First-principles data

- C12H24MnN6O2S4 (P2_1/c), at 4 GPa: MVS largest local magnetic moment (spin contribution) 4.465 Bohr magnetons